Computed values

| Formula | Space group | System | Theory | Remark | Result |
|---|---|---|---|---|---|
| PdCu19 | P4/mmm | Li substituting for Cu (site 3 of 8), 2.63% Li | r2SCAN meta-GGA | - | N(E) within ~0.4 eV of EF 0.294 states/eV per atom |
| Hf3N8VZr4 | R-3m | v_N^0 center (next to 3 Hf and 3 Zr), 32-atom supercell | r2SCAN meta-GGA | - | N(E) within ~0.4 eV of EF 0.260 states/eV per atom; DOS spin polarization near EF -14.98 %; total magnetization of the cell 3.761 μ_B; largest single-site spin moment (m_max) 1.940 μ_B |
| Y2FePt3Ge4 | P-4m2 | Ir substituting for Pt (4-fold site), 1 in 12 | r2SCAN meta-GGA | - | N(E) within ~0.4 eV of EF 0.441 states/eV per atom |
| NbWMo2Se8 | Cm | neutral W-on-Mo antisite (site 2 of 2), 24-atom cell | rVV10 | - | N(E) within ~0.4 eV of EF 0.371 states/eV per atom |
| Ga2ScY2 | P4/mbm | - | r2SCAN-L | - | N(E) within ~0.4 eV of EF 0.962 states/eV per atom |
| WGe2 | Pnma | - | TM | - | N(E) within ~0.4 eV of EF 0.136 states/eV per atom |
| GaSb2Ti3Zr3 | P-62m | Bi_Sb center, 1 of 6 replaced | r2SCAN meta-GGA | - | N(E) within ~0.4 eV of EF 0.498 states/eV per atom |
| Ag8As | I4/mmm | - | HISS | - | N(E) within ~0.4 eV of EF 0.234 states/eV per atom |
| Al16Rh7Ti6 | Fm-3m | V_Ti^0 center, 29-atom supercell | DFT-LDA | - | N(E) within ~0.4 eV of EF 0.632 states/eV per atom |
| Ge2Hf2Pt | C2/m | Fe_Pt center, 25% Fe doping | HSEsol | - | N(E) within ~0.4 eV of EF 0.318 states/eV per atom |
| A15 Nb3Si | - | - | r2SCAN+rVV10 | - | N(E) within ~0.4 eV of EF 1.024 states/eV per atom |
| Al3Co | P-3m1 | - | r2SCAN meta-GGA | - | N(E) within ~0.4 eV of EF 0.472 states/eV per atom; DOS spin polarization near EF -26.78 %; largest single-site spin moment (m_max) 1.019 μ_B |
| HfGa2-type Al2Ti | - | Ag_Al center (next to 8 Al and 4 Ti), 1 of 16 replaced | optPBE-vdW | - | N(E) within ~0.4 eV of EF 0.477 states/eV per atom |
| Ba2MgRuO6 | Fm-3m | Zn substituting for Mg, 1 in 4 | r2SCAN+rVV10 | not the ground state | N(E) within ~0.4 eV of EF 0.331 states/eV per atom; DOS spin polarization near EF 96.33 %; total magnetization of the cell 8 μ_B; largest single-site spin moment (m_max) 1.183 μ_B |
| Nb4SSe | Imma | - | rVV10 | - | N(E) within ~0.4 eV of EF 0.653 states/eV per atom; shear modulus (VRH average) 43.48 GPa; Hill-averaged Young's modulus 109.8 GPa; E_mix (ref. Nb2Se and Nb2S, both P4/nmm) 3.198 meV atom⁻¹; Poisson's ratio (Hill) 0.263 |
| Ta4Cr2C3 | P3m1 | - | DFT (PBEsol) | - | N(E) within ~0.4 eV of EF 0.429 states/eV per atom |
| Br10Hf3I2Ti | Cm | - | rVV10 | - | N(E) within ~0.4 eV of EF 0.282 states/eV per atom; DOS spin polarization near EF 44.15 %; largest single-site spin moment (m_max) 0.843 μ_B |
| Al6CuPt | Pmmm | Au_Pt center, 25% Au doping | r2SCAN meta-GGA | doubtful: the k-mesh, or the interpolation on it, may be too coarse | N(E) within ~0.4 eV of EF 0.336 states/eV per atom |
| AgCaLaPd | Pm | - | DFT (PBEsol) | - | N(E) within ~0.4 eV of EF 0.691 states/eV per atom; shear modulus (VRH average) 20.46 GPa; Hill-averaged Young's modulus 54.77 GPa; Poisson's ratio (Hill) 0.339; longitudinal sound speed in the polycrystalline material 3.584 km s⁻¹; polycrystalline transverse sound velocity 1.771 km s⁻¹ |
| Fe11Si5 | Pm-3m | Li_Si center (site 2 of 3), 1 of 10 replaced | HSE06 hybrid DFT | - | N(E) within ~0.4 eV of EF 0.351 states/eV per atom; DOS spin polarization near EF -34.89 %; total magnetization of the cell 57.29 μ_B; largest single-site spin moment (m_max) 3.049 μ_B |
| CrSe4Ta2Te2 | P3m1 | Cl_Se center (site 4 of 4), 6.25% Cl doping | SCAN+rVV10 | - | N(E) within ~0.4 eV of EF 0.449 states/eV per atom; DOS spin polarization near EF 6.91 %; largest single-site spin moment (m_max) 2.919 μ_B |
| Sc5Sn3 | P63/mcm | - | BEEF-vdW | - | N(E) within ~0.4 eV of EF 0.791 states/eV per atom |
| HfTaN2 | P-3m1 | Zr substituting for Hf, 1 in 9 | r2SCAN+SOC | - | N(E) within ~0.4 eV of EF 0.410 states/eV per atom |
| GeLaZr | P4/nmm | V_Ge^0 center, 24-atom supercell | HSE06 hybrid DFT | - | N(E) within ~0.4 eV of EF 0.908 states/eV per atom |
| CaSbSn2 | P4/mmm | O_i^0 center, 32-atom supercell | HSE06 hybrid DFT | - | N(E) within ~0.4 eV of EF 0.411 states/eV per atom |
| Ca3Hf2N6Ta | C2/m | - | HSE06 hybrid DFT | - | N(E) within ~0.4 eV of EF 0.132 states/eV per atom |
| IrNbZn | P-62m | Li_Zn center, 1 of 9 replaced | HSE06 hybrid DFT | doubtful: the cell isn't fully relaxed | N(E) within ~0.4 eV of EF 0.439 states/eV per atom |
| SSc2 | P63mc | - | HSE06 hybrid DFT | - | N(E) within ~0.4 eV of EF 0.722 states/eV per atom |
| 1T-TiTe2 | P-3m1 | - | HSE06 hybrid DFT | - | N(E) within ~0.4 eV of EF 0.292 states/eV per atom |
| Al4Mo | Cm | Ni_Al center (site 2 of 7), 1 of 24 replaced | DFT (PBEsol) | - | N(E) within ~0.4 eV of EF 0.463 states/eV per atom |
| Mn5Si3-type Zr5Si3 | P63/mcm | Cr substituting for Zr (8-fold site), 10% Cr | r2SCAN+SOC | - | N(E) within ~0.4 eV of EF 0.499 states/eV per atom |
| CuOSc3 | Cmcm | - | r2SCAN meta-GGA | - | N(E) within ~0.4 eV of EF 0.764 states/eV per atom |